With PBEsol+D3(BJ), we obtain for cubic Mg6SnO8 (Fm-3m, #225) a Poisson's ratio (Hill average) of 0.208, a longitudinal speed of sound in a polycrystal of 8.074 km/s, a transverse speed of sound in a polycrystal of 4.902 km/s and an elastic Debye temperature of 745.0 K.

With DFT-PBEsol, we obtain for orthorhombic TaIrAu (Imm2, #44) a Poisson's ratio (Hill average) of 0.320, a longitudinal speed of sound in a polycrystal of 4.488 km/s, a transverse speed of sound in a polycrystal of 2.309 km/s and an elastic Debye temperature of 306.0 K.

Calculations on Pd7Sb (Fm-3m) with hybrid DFT (HSE06) yield a Poisson's ratio (Hill average) of 0.419, a longitudinal speed of sound in a polycrystal of 4.252 km/s, a transverse speed of sound in a polycrystal of 1.586 km/s and an elastic Debye temperature of 215.2 K.

Calculations on Zr3SiC (Pm-3m) with DFT (r2SCAN) yield a Poisson's ratio (Hill average) of 0.425, a longitudinal speed of sound in a polycrystal of 5.520 km/s, a transverse speed of sound in a polycrystal of 1.998 km/s and an elastic Debye temperature of 258.6 K.

With vdW-DF-cx, we obtain for cubic BaSiF6 (Fm-3m, #225) a Poisson's ratio (Hill average) of 0.353.

With DFT-PBEsol, we obtain for orthorhombic ScZrIr2 (Cmmm, #65) a Poisson's ratio (Hill average) of 0.351, a longitudinal speed of sound in a polycrystal of 4.681 km/s, a transverse speed of sound in a polycrystal of 2.243 km/s and an elastic Debye temperature of 292.9 K.

Calculations on cubic SrTiF6 (Fm-3m, #225) with DFT-PBEsol yield a Poisson's ratio (Hill average) of 0.338.

Calculations on orthorhombic Sr2GaGe (Amm2, #38) with DFT-PBEsol yield a Poisson's ratio (Hill average) of 0.209, a longitudinal speed of sound in a polycrystal of 4.029 km/s, a transverse speed of sound in a polycrystal of 2.444 km/s and an elastic Debye temperature of 261.9 K.

With DFT-PBEsol, we obtain for Nb2Co3Pd (C2) a Poisson's ratio (Hill average) of 0.362, a longitudinal speed of sound in a polycrystal of 5.527 km/s, a transverse speed of sound in a polycrystal of 2.567 km/s and an elastic Debye temperature of 363.5 K.

With hybrid DFT (HSE06), we obtain for cubic TiNi2 (Fd-3m, #227) a Poisson's ratio (Hill average) of 0.330, a longitudinal speed of sound in a polycrystal of 6.382 km/s, a transverse speed of sound in a polycrystal of 3.215 km/s and an elastic Debye temperature of 466.3 K.

Calculations on RaHfO3 (Pm-3m) with DFT (LDA) yield a Poisson's ratio (Hill average) of 0.243, a longitudinal speed of sound in a polycrystal of 5.663 km/s, a transverse speed of sound in a polycrystal of 3.298 km/s and an elastic Debye temperature of 448.2 K.

Calculations on TiCu2Ir (Pmm2) with DFT-PBEsol yield a Poisson's ratio (Hill average) of 0.324, a longitudinal speed of sound in a polycrystal of 5.097 km/s, a transverse speed of sound in a polycrystal of 2.602 km/s and an elastic Debye temperature of 367.4 K.

With hybrid DFT (HSE06), we obtain for cubic Zr4AlN3 (Pm-3m, #221) a Poisson's ratio (Hill average) of 0.256, a longitudinal speed of sound in a polycrystal of 7.165 km/s, a transverse speed of sound in a polycrystal of 4.102 km/s and an elastic Debye temperature of 563.8 K.

Calculations on half-Heusler TiCoAs (F-43m) with DFT (LDA) yield a Poisson's ratio (Hill average) of 0.277, a longitudinal speed of sound in a polycrystal of 6.741 km/s, a transverse speed of sound in a polycrystal of 3.746 km/s and an elastic Debye temperature of 517.6 K.

With DFT-PBEsol, we obtain for cubic Ta3Rh (Pm-3n, #223) a Poisson's ratio (Hill average) of 0.296, a longitudinal speed of sound in a polycrystal of 4.963 km/s, a transverse speed of sound in a polycrystal of 2.669 km/s and an elastic Debye temperature of 347.2 K.

Calculations on cubic Sr3InO (Pm-3m, #221) with DFT (LDA) yield a Poisson's ratio (Hill average) of 0.301.